DFT results

AlN, Li$_\text{Al}$-Mg$_\text{Al}$ complex, charge -1, spin 1, about Cs symmetry, nucleus: N with 3 Al at 1.82 to 1.85 Å and 1 Li at 1.92 Å, 3.23 Å from the atom with the most spin, mean of 2 alike | HSE06 | principal ¹⁴N hyperfine value (smallest in size): 0.72 MHz | principal ¹⁴N hyperfine value (middle in size): 1.56 MHz | principal ¹⁴N hyperfine value (largest in size): 5.18 MHz | core-polarization part of the isotropic ¹⁴N hyperfine coupling: -1.63 MHz